Calculated properties

Task: estimate the r²SCAN+rVV10 result for the band of the O-H stretch of hydrogen-bonded OH bonded to Ga and In (the lower in wavenumber of 2 such; one mode per cell) at the reacting site before the step O-SiH2(NEt2)* + H2O → O-SiH2(OH)* + HNEt2 (earlier: SiH2(NEt2)2 binds at O-H and loses NEt2 as HNEt2) on a-InGaZnO4 (6.9 OH/nm²) (in-plane cell area of 1.2 nm²) (remark: such values missed their lab check in r2SCAN+rVV10; one small patch, and a learned potential made the glass; rough for a hydrogen-bonded group).
Answer: anharmonic wavenumber (Morse estimate) 2969 cm-1

Task: estimate the r²SCAN+rVV10 result for the band of the O-H stretch of weakly hydrogen-bonded OH bonded to Hf and Si (one mode per cell) at the reacting site after the step O-HfCl3* + MeOH → O-HfCl2(OMe)* + HCl (earlier: HfCl4 binds at O-H and loses Cl as HCl) on Q³ α-cristobalite SiO2(101) surface (4.9 SiOH nm⁻²) (in-plane cell area of 1.6 nm²) (remark: such values missed their lab check in r2SCAN+rVV10; the product may have lower forms; rough for a hydrogen-bonded group).
Answer: anharmonic wavenumber (Morse estimate) 3442 cm-1

Q: What does r²SCAN+rVV10 give for the band of the O-H stretch of weakly hydrogen-bonded OH bonded to two Al (2 modes per cell) at the reacting site before the step O-H* + (O)2MoF4* → (O)3MoF3* + HF (earlier: MoF6 binds at O-H and loses F as HF, then the grafted group loses F as HF to another O-H) on hydroxylated α-Al2O3(0001), with 15.3 bridging OH per nm² (1.4 nm² cell) (remark: such values missed their lab check in r2SCAN+rVV10; rough for a hydrogen-bonded group)?
A: The anharmonic wavenumber (Morse estimate) is 3609 cm-1.